Simulation summary

With rev-vdW-DF2, we obtain for HBr3 (space group P21/m) a mass per unit volume of 3.580 g/cm^3, a mean nearest-neighbour (NN) spacing of 1.904 Å, a unit cell dimension a of 5.224 Å, a lattice parameter b of 4.016 Å, a unit-cell parameter c of 10.93 Å and an angle β between the conventional lattice vectors a and c of 103.0 deg. Calculations on VNa2AgSe4 (space group I-42m) with HSE06 yield a mass per unit volume of 4.273 g/cm^3, a mean nearest-neighbour (NN) spacing of 2.506 Å, a unit cell dimension a of 7.894 Å, a unit-cell parameter c of 6.494 Å and a mean distance d_avg of the 8 nearest atoms from the Ag site of 3.149 Å. Calculations on CSe2 (space group P42/mnm) (at 4.5 GPa) with r2SCAN+D3(BJ) yield a mass per unit volume of 4.158 g/cm^3, a mean nearest-neighbour (NN) spacing of 1.685 Å, a smallest first-neighbour distance of carbon of 1.685 Å, a d_max from C to its first coordination shell of 1.685 Å and a volume strain ε_V of -27.00 %. Calculations on Al4Cu3La2Mg (space group P-4m2) with r²SCAN yield a mass per unit volume of 5.020 g/cm^3, a mean nearest-neighbour (NN) spacing of 2.675 Å, a unit cell dimension a of 4.307 Å, a unit-cell parameter c of 10.71 Å and an average distance from the Cu site to its first coordination shell of 2.555 Å. Calculations on SnAl2N (space group P63/mmc) with r²SCAN yield a mass per unit volume of 5.116 g/cm^3, a mean nearest-neighbour (NN) spacing of 2.309 Å, a unit cell dimension a of 2.976 Å, a unit-cell parameter c of 15.81 Å and a mean distance d_avg of the 3 nearest atoms from the Al site of 2.087 Å. With r²SCAN, we obtain for In4AlNSb4 (space group R3m) a mass per unit volume of 5.497 g/cm^3, a mean nearest-neighbour (NN) spacing of 2.559 Å, a unit cell dimension a of 4.388 Å, a unit-cell parameter c of 53.65 Å and an average distance from the N site to its first coordination shell of 1.849 Å. With PBEsol, we obtain for Ag3Ir3Ru2 (space group Pmm2) a mass per unit volume of 15.57 g/cm^3, a mean nearest-neighbour (NN) spacing of 2.695 Å, a unit cell dimension a of 4.427 Å, a lattice parameter b of 5.471 Å, a unit-cell parameter c of 4.854 Å and a mean distance d_avg of the 12 nearest atoms from the Ir site of 2.743 Å. Calculations on Ca4NiS6 (space group R-3c) with r²SCAN yield a mass per unit volume of 2.951 g/cm^3, a mean nearest-neighbour (NN) spacing of 2.521 Å, a unit cell dimension a of 10.92 Å, a unit-cell parameter c of 13.44 Å and an average distance from the S site to its first coordination shell of 2.354 Å.